compound; system; theory; remark; CTL (0/-1) relative to the m-HfO2 VBM [eV]
an O vacancy near the interface of monoclinic HfO2(001) on amorphous SiO2; 0.5 Å into the monoclinic HfO2 from interface 2; DFT-HSE06; "one site in one model; this method missed its lab check"; 5.19